Computed values

decomposition of surface-bound WCl3 to surface-bound WCl2 and chlorine adatom on W(110) by rev-vdW-DF2 (remark: the saddle is mainly another motion than the bond's breaking) → r(W···Cl) of the scissile bond in the transition structure 2.46 angstrom